1. intermetallic TaAg5 (C2/m, monoclinic): r²SCAN+rVV10 volume 16.9 Å³ per atom
2. Ti3MoC3N (R3m, rhombohedral), under biaxial strain of -2.25% in the (10-10) plane: GFN1-xTB (tight binding) energy relative to the unstrained cell 12.02 meV/atom, mean in-plane stress, positive in tension -9.113 GPa
3. SrGaSiH (P3m1, trigonal), under biaxial strain of +2.4% in the (10-10) plane: PBE0 calculated band gap 1.53 eV
4. Ag2RuBr6 (silver ruthenium bromide) (R-3, rhombohedral): DFT (LDA) largest spin moment on one atom 0.520 μB